SrYSe$_{2}$F [P4/nmm] by hybrid DFT (HSE06) → calculated direct gap E$_{g}$^dir 0.79 eV, calculated E$_{g}$ (with SOC) 0.68 eV